At the r2SCAN meta-GGA level, cobalt lead fluoride (CoPbF₆) (space group R-3) (remark: without LO-TO splitting) shows a maximum zone-center phonon frequency (no LO-TO splitting) of 461 cm-1.